Simulation summary

1. (100) TiEuO3Cl surface (C2/m), film thickness 9.3 Å: DFT (r2SCAN) net magnetic moment 1.00 μB/atom
2. RuU2C2 (I4/mmm): DFT (r2SCAN) net magnetic moment 0.36 μB/atom